First-principles data

optB86b-vdW on r2SCAN geometries gives vacancy-mediated migration of calcium in IrO2 (P42/mnm, #136) (on the Ir sublattice, in a pair with one Ir vacancy) (remark: the same calculation in r2SCAN missed its lab check; a structure wasn't relaxed in its final electronic state) an activation energy for diffusion with a frozen-in vacancy concentration of 4.36 eV.
PBEsol ΔSCF on r2SCAN geometries predicts that Zr on Al's site next to a vacancy of Al in wurtzite AlN (P63mc) (charge -2, atom: N with 2 Al at 1.80 Å and 1 Zr at 1.93 Å, 1.9 Å from the defect) (remark: such values missed their lab check) has an EB(N 1s) − EB(N 1s, perfect crystal) of -1.96 eV.
PBEsol on r2SCAN geometries predicts that substitutional gallium on an tungsten site in a-W36Si14N50 (site average) (remark: not checked against measurements; a learned potential made the glass; the glass settled further at some sites; sites were chosen for an easy hop of the host's atom) has a migration barrier into a neighboring W vacancy of 0.42 eV.
DFT-PBEsol gives interstitial Ag in zinc-blende GaAs (F-43m) (in the lowest form on its migration path) (remark: a rival form or path lies close; the same calculation in r2SCAN missed its lab check) a trace of the relaxation volume tensor for q = +1, EF at the VBM of 17.5 Å³ and a relaxation volume of the defect with charge +1, electron chemical potential at the CBM of 34.6 Å³.
r2SCAN+rVV10 gives an AbA–CaC–BcB–CaC–AbA–BcB-stacked 6-layer WSe2 (site order: bottom to top, uppercase = anion) (remark: not checked against measurements) an avg. ESP at layer 5 atoms minus avg. ESP at layer 4 atoms (bottom-up numbering) of -49.8 mV, a number of electrons transferred per unit area from layer 4 to layer 5 above it of 1.47 ×10¹² cm⁻², an avg. ESP at layer 6 atoms minus avg. ESP at layer 5 atoms (bottom-up numbering) of -55.3 mV and a number of electrons transferred per unit area from layer 5 to layer 6 above it of 1.51 ×10¹² cm⁻².
DFT (r2SCAN) gives an O atom (neighbours Ga at 1.87 Å (which has 3 O), Ga at 1.94 Å (3 O), Zn at 2.21 Å (4 O), In at 2.34 Å (5 O); 2.79 Å from the defect) at an O vacancy holding one H (charge 0; as H on metal; the missing O was bonded to 1 In and 2 Ga; nearest metals Ga at 1.8 Å, Ga at 2.2 Å, In at 2.4 Å, In at 3.2 Å and In at 3.7 Å) in melt-quenched amorphous InGaZnO4 (quench rate 3 K/ps) (remark: not checked against measurements; a learned potential made the glass; it may ionize in a larger cell; this form is never the stable one in HSE06) a ¹⁷O isotropic hfcc of -68.2 MHz, a principal ¹⁷O hyperfine coupling constant of smallest magnitude of -59.7 MHz, an intermediate-magnitude principal component of the oxygen-17 hyperfine interaction of -60.2 MHz and a ¹⁷O hyperfine coupling Azz (largest-magnitude principal value) of -84.6 MHz.
harmonic transition-state theory on optB88-vdW//rev-vdW-DF2 gives the reaction WOF4* → WOF3* + F* on Si-terminated tetragonal WSi2(112) precovered with 14.5 Si per nm² (1.24 nm² cell) (remark: the same calculation in rev-vdW-DF2 missed its lab check on clean surfaces' barriers; an adsorbed state may be short-lived; the search may have missed a lower arrangement of the layer; may be too fast, as any rise to the separated fragments isn't counted) a 200 °C forward rate constant, log10(k/s⁻¹) of 8.9, a 300 °C forward rate constant, log10(k/s⁻¹) of 9.5 and a 400 °C forward rate constant, log10(k/s⁻¹) of 10.0.
optB86b-vdW on r2SCAN geometries predicts that solute Nb atoms in Pd2Si (P-62m, #189) (rich limits from the elemental reference phases or the onset of spontaneous vacancy formation, neglecting secondary compound phases) (remark: not checked against measurements; a lower, disordered structure isn't counted; this route is in doubt) has an equilibrium Ea for interstitial diffusion from the ground-state site, Pd-rich of 3.75 eV and an equilibrium Ea for interstitial diffusion from the ground-state site, Si-rich of 3.81 eV.
r2SCAN+rVV10 predicts that substitutional phosphorus on the antimony site in BiSbTe3 (P2/m, #10) (ordered phase of the alloy) has a nearest-neighbor P-Te distance (charge state 0) of 2.64 Å and a Δr(P) from the lattice site, q = 0 of 0.08 Å.
DFT (r2SCAN) predicts that As substituting for Si at the Σ3 (111)[1-10] symmetric tilt grain boundary in diamond-cubic Si (substituting on the most open Si site, charge 0, one solute atom per 1.16 nm²) (remark: not checked against measurements; a carrier is delocalized, so it depends on the cell's size) has an E_seg relative to a substitutional site in bulk Si (negative if bound) of -0.01 eV.
RPBE on r2SCAN geometries predicts that substitutional tantalum on the rhodium site in RhSi (Pnma, #62) (remark: not checked against measurements; may not be converged with the cell's size) has a defect formation energy of dissolved Ta, chemical potentials fixed by bulk Ta and bulk Rh of 1.86 eV.
DFT (r2SCAN) predicts that an O dangling bond (backed by one Si) with added H near the interface of SiO2 on Si(001) under 1.5% biaxial tension (in the amorphous SiO2, 5.4 Å away from interface 1) (remark: one site in one model; a lower structure may be missing; the same calculation in HSE06 missed its lab check) has an energy of the passivation reaction with respect to free H2 molecules, for a Fermi level at the center of the Si bandgap (negative values exothermic) of -2.27 eV.
RPBE//r2SCAN+rVV10 predicts that the reaction NH2(surface) + HBr(g) → Br(surface) + NH3(g) on (10-10) surface of GaN, capped with one NH2 per top-layer Ga and one H per top-layer N, in which 4.1 NH2 per nm² have been replaced by Br (periodic surface cell, 0.99 nm² in area) (remark: not checked against measurements) has an avg. reaction energy, zero to current coverage of -0.97 eV and a mean energy change of the reaction on going from 2.0 nm⁻² to this coverage of -0.86 eV.
r2SCAN+rVV10 predicts that one triplet O2 molecule in silicon-rich hydrogenated amorphous silicon nitride (SiN:H) with 13% H (modelled as Si52N56H16) (at one cell's lowest site, centred 2.46 Å from the nearest atom of the undisturbed glass, closest contact O to H 2.47 Å, at rest) (remark: the glass is a bond-switching model; the search can miss sites where the gas takes an electron or reacts) has a guest harm. vib. freq. (highest, glass fixed) of 1580 cm⁻¹, a harmonic wavenumber ν̃ of the 2nd highest guest mode in a rigid glass matrix of 160 cm⁻¹, a guest harm. vib. freq. (3rd highest, glass fixed) of 140 cm⁻¹, an ω_harm of the guest (4th highest mode, fixed host) of 110 cm⁻¹, an ω_harm of the guest (5th highest mode, fixed host) of 90 cm⁻¹ and an ω_harm of the guest (6th highest mode, fixed host) of 60 cm⁻¹.
a collision-limit estimate on ωB97M(2)//PBE0-D3(BJ) gives the gas-phase reaction BH3(py) → BH3 + pyridine (py: pyridine) (remark: not checked against measurements) a log10 of the upper-bound first-order rate constant (s⁻¹) in the high-pressure limit at 200 °C of 2.4.
DFT (r2SCAN) gives an O atom (bonded to 1 In and 2 Ga; 2.88 Å from the defect) at an O vacancy holding one H (charge +1; as H on metal; the missing O was bonded to 1 Ga and 3 Zn; nearest metals Zn at 1.8 Å, Zn at 2.0 Å, Zn at 2.3 Å, Ga at 2.9 Å and Zn at 3.4 Å) in a-In–Ga–Zn–O with cation ratio In:Ga:Zn = 2:1:3 (remark: not checked against measurements; a learned potential made the glass; without the cell's charged background, about 0.2 eV higher per unit of positive charge; with the core hole its sign may differ) an initial-state O 1s binding energy relative to the average for oxygen in the defect-free film of -0.02 eV and an O 1s binding energy shift in the initial-state approximation, relative to the same atom without the defect of -0.12 eV.
DFT (r2SCAN) gives the (001) surface of PdSi (Pnma) (MnP-type structure, axes b < a < c, 18.4 Å slab, with a stepped cut in a cell of 6.56 × 6.56 Å at 116°, for the Pd atom 0.99 Å below the outermost atom) a q_Bader of -0.68 e and a nearest Pd–Si separation of 2.391 Å.
r2SCAN+rVV10//rev-vdW-DF2 gives SiI3OCH(CH3)2* dissociation to SiI2OCH(CH3)2* + I* on the Ti5Si3(0001) surface exposing both Si and Ti (remark: the same calculation in rev-vdW-DF2 missed its lab check; run without spin, with rev-vdW-DF2's change with spin added; the program warned about an electronic state; an adsorbate has partly split; it probably has a faster way to split) an Ea from the adsorbed reactant of 0.11 eV.
r2SCAN+rVV10//rev-vdW-DF2 gives H2O2* → OOH* + H* on Mo(110) already carrying 8.9 × 10¹⁴ Cl adatoms/cm² (slab area 1.12 × 10⁻¹⁴ cm² per cell) (remark: the same calculation in rev-vdW-DF2 missed its lab check on clean surfaces' barriers; only an estimate, as no saddle converged; a reactant or product has no intact minimum; the clean surface's value is doubtful) a change in apparent activation energy relative to the clean surface, both measured from the gas phase of 1.54 eV.
RPBE//rev-vdW-DF2 predicts that Ni(CO)4* ⟶ Ni(CO)3* + CO* on Al/Ni-terminated NiAl(110) with a prior CO areal density of 4.3 per nm² (slab area 0.94 × 10⁻¹⁴ cm² per cell) (remark: any barrier to entering the layer is left out) has an ETS − E(gas-phase reactant) of 0.42 eV.
r2SCAN with HSE06 band edges gives interstitial Pt in hexagonal La2O3 (P-3m1) (with the pure elements as reservoirs) (remark: a lower state may be missing; not checked against measurements) a formation energy (EF = Eg/2) of 3.89 eV and a stable charge state q at midgap EF of 0.00 e.
DFT (r2SCAN) predicts that vacancy-mediated migration of zinc in TiSi2 (Cmcm, #63) (on the Si site, paired with a V_Si, axes a < c < b) (remark: this method missed its lab check) has an activation energy for diffusion with a frozen-in vacancy concentration of 1.05 eV.
PBE0-D3(BJ) on r2SCAN+rVV10 geometries gives the reaction Ge-Se + H2 → Ge-H + H-Se of one molecule with one Ge-Se bond in non-crystalline GeSe (one selected typical bond of 2.38 Å, first shell of 2 Se and 2 Ge around the attacked Ge and 2 Ge around the departing Se, whose bond angle is 105°) (remark: the same calculation in r2SCAN+rVV10 missed its lab check on reaction energies; a learned potential made the glass) a reaction energy relative to the gas-phase molecule and the pristine glass (negative = exothermic) of 1.21 eV.
DFT-PBEsol predicts that ScAl3 (Pm-3m, #221) (Cu3Au-type structure, (111) biaxial tension, in-plane strains equal, out-of-plane direction relaxed) (remark: past the first instability in r2SCAN) has a true stress averaged over the two in-plane directions at ε_biax = 12% of 12.8 GPa, a true stress averaged over the two in-plane directions at ε_biax = 14% of 13.3 GPa, a true stress averaged over the two in-plane directions at ε_biax = 16% of 13.7 GPa, a true stress averaged over the two in-plane directions at ε_biax = 18% of 13.9 GPa, a true stress averaged over the two in-plane directions at ε_biax = 20% of 14.1 GPa and a true stress averaged over the two in-plane directions at ε_biax = 22% of 14.1 GPa.
DD-PBE0 on HSE06 geometries predicts that a pair made of substitutional aluminum on the gallium site and substitutional lithium on the gallium site in monoclinic Ga2O3 (charge +1, spin 3/2, on the Ga site with 4 O at a mean 1.84 Å and the Ga site with 6 O at a mean 2.00 Å, about C1 symmetry, nucleus: Al with 6 O at 1.87 to 2.02 Å, part of the defect, 1.94 Å from the atom with the most spin) (remark: the ground state is unsure) has a N↑ − N↓ in the atom's Voronoi cell of -0.007 electrons.
r2SCAN+rVV10 gives the reaction S-S + H2O → S-OH + H-S of one molecule with one S-S bond in non-crystalline GeS2 (bond length 2.05 Å at one typical site, S under attack bonded to 1 S and 1 Ge, leaving S to 1 S and 1 Ge, inclined 101° to the bond) (remark: a learned potential made the glass) a calculated zone-center band gap of the bare supercell before adding the molecule of 1.73 eV, a calculated Eg (supercell, Γ, pre-reaction complex) of 1.73 eV and a calculated supercell band gap at Γ in the product state of 1.78 eV.
rev-vdW-DF2 predicts that an ordered monolayer of the phosphonic acid C11H26NO3P (R-PO(OH)2 → RPO3H* + ½ H2, R = 11-aminoundecyl) on clean iridium (111) surface (4.49 × 10¹⁴ molecules/cm², 2 per cell) (remark: this kind of calculation missed its lab check) has a monolayer thickness d between the uppermost atoms of the uncoated substrate and of the molecules, neglecting H of 15.6 Å.
ωB97M-V/C-PCM//B3LYP-D4 predicts that the aqueous cleavage of the Si-Ge bond of SiH(OH)2-GeH3 (a cluster model of SiGe) by OH⁻ with N(CH3)4⁺ (3 further explicit waters, etchant at 1 mol/L, its parts already together, associative path) (remark: this method missed its lab check; the change with temperature is unreliable; ωB97M-V's barriers for Ge and SiGe are far above those from measured etch rates) has a log10 k (Eyring, per bond, k in s⁻¹, 80 °C, 1 M preassociated etchant) of 7.3.
r2SCAN+rVV10 predicts that a freestanding Hf0.5Zr0.5O2 membrane with (011) faces and 8 cation layers, derived from the monoclinic P21/c polymorph (hafnium and zirconium occupying alternate planes, 3 HF added to each face of the 38 Å² cell) (remark: not checked against measurements; sensitive to the arrangement of H) has a cation interlayer relaxation Δd_7,8 vs. bulk (counted from the higher-E_vac surface) of 4.2 %.
r2SCAN+rVV10//rev-vdW-DF2 gives atomic iodine on the Ni-terminated (100) surface of δ-Ni2Si (lattice axes b < a < c), precovered with 15.3 Si atoms per nm² (slab area 1.05 × 10⁻¹⁴ cm² per cell) (remark: the same calculation in rev-vdW-DF2 missed its lab check on clean surfaces) an adsorption energy ΔE_ads (exothermic negative) of -2.50 eV and a ΔE_ads relative to the clean surface (positive = weaker adsorption) of 0.74 eV.
r2SCAN ΔSCF on r2SCAN+rVV10 geometries gives a surface O atom (bonded to Si, and to Sb of the adsorbate; 0.3 Å below the adsorbate-free surface's top heavy atom) beside the adsorbed product of the step O-SbCl2* + H → O-SbCl* + HCl (earlier: SbCl3 binds at O-H and loses Cl as HCl) on hydroxylated α-cristobalite SiO2(101) (single silanols, 4.9 OH/nm²) (adsorbed at an areal density of 0.61/nm²) (remark: its lab check passed, but had no case like this; the product may have lower forms) an O 1s initial-state shift vs. the substrate line of -0.21 eV.
DFT (r2SCAN) gives an O atom (bonded to 2 In and 1 Zn; 3.15 Å from the defect) at interstitial H (charge -1; as a hydroxyl; nearest metals Zn at 2.5 Å, In at 2.7 Å, In at 2.8 Å, In at 3.0 Å and Zn at 3.1 Å) in a-In–Ga–Zn–O with cation ratio In:Ga:Zn = 2:1:2 (remark: such values missed their lab check; a learned potential made the glass; metals trap two of the electrons, and in HSE06 such forms are almost never as stable as charge +1; includes a lasting rearrangement of the glass) a ¹⁷O quadrupole coupling C_Q (eQV_zz/h) of 4.33 MHz and a η (EFG) of 0.89.